First-principles data

DFT-r2SCAN gives InNiGe (Cmce, #64) a formation energy of -0.12 eV per atom.
r²SCAN+rVV10 gives GeSbSe (Pnna, #52) a formation energy of -0.15 eV per atom.
r²SCAN+rVV10 gives Cu2HgO4 (P-1) (no spin) a formation energy of -0.51 eV per atom.
HSEsol predicts that GaCsSe2-mC16 has a formation energy of -1.12 eV per atom.
r²SCAN+rVV10 gives BeZnSnAs2Po (P3m1) a formation energy of -0.19 eV per atom.
DFT-r2SCAN gives SrSnO (C2/m) a formation energy of -1.90 eV per atom.
r²SCAN+rVV10 predicts that rock-salt SnS (Fm-3m) has a formation energy of -0.43 eV per atom. Experiment gives SnS (Pnma) a formation enthalpy of -100 kJ/mol (298 K).
DFT-PBEsol gives Ti2BS (P6_3/mmc, #194) a formation energy of -1.17 eV per atom.
DFT-r2SCAN predicts that Al5InMn3 (P4/nmm, #129) has a formation energy of -0.17 eV per atom.
r²SCAN+rVV10 predicts that PtBeSe3 (P3m1, #156) has a formation energy of -0.60 eV per atom.
r²SCAN+rVV10 predicts that BaZrSe3 (Cmc21) has a formation energy of -1.89 eV per atom.
r²SCAN+U gives VCr2O5 (Cm, #8) a formation energy of -2.18 eV per atom.
r²SCAN+rVV10 predicts that HfGe4Bi5 (P1, #1) has a formation energy of -0.04 eV per atom.
r²SCAN+rVV10 gives ZrCrSe3F (C2/m, #12) a formation energy of -1.66 eV per atom.
r²SCAN+U gives SrBiCoSbO6 (Ama2) a formation energy of -1.80 eV per atom.
DFT-HSE06 gives Co4Cu3O7 (R3m, #160) a formation energy of -1.10 eV per atom.
DFT-r2SCAN gives SbO2 (antimony tetroxide) (Cm, #8) (spin-unpolarized) a formation energy of -1.35 eV per atom. Experiment gives Sb2O4 (orthorhombic, Pna21) a formation enthalpy of -214 kcal/mol (298 K).
r²SCAN+rVV10 predicts that Ta2HfSe4 (Pnnm, #58) has a formation energy of -0.96 eV per atom.
DFT-r2SCAN predicts that CuAl2S4 (Fd-3m) has a formation energy of -0.96 eV per atom.
r²SCAN+rVV10 predicts that ScMn3P3 (P21/m) has a formation energy of -0.86 eV per atom.
DFT-r2SCAN gives PbNaCs4NS3 (P-1, #2) a formation energy of -0.96 eV per atom.
DFT-r2SCAN gives AuPtAgO2 (P2/m, #10) a formation energy of -0.36 eV per atom.
r²SCAN+rVV10 predicts that PdCuTe3 (P3m1, #156) (spin-unpolarized) has a formation energy of -0.18 eV per atom.
DFT-r2SCAN gives Pd21V4 (I4/m, #87) a formation energy of -0.20 eV per atom.